Zr2Ti3N5 (010) surface (No. 71), 8.8 Å thin film
functional: SG4
density of states within about 0.2 eV of the Fermi level: 0.506 states/eV per atom

Ca2AgIn (100) surface (No. 51), 10.5 Å thin film
functional: PBEsol
remark: doubtful
density of states within about 0.2 eV of the Fermi level: 0.706 states/eV per atom

TaNbSi (No. 69)
functional: r2SCAN
density of states within about 0.2 eV of the Fermi level: 0.560 states/eV per atom

rock-salt RuH (110) surface, 7.0 Å thin film
functional: r2SCAN+SOC
density of states within about 0.2 eV of the Fermi level: 0.846 states/eV per atom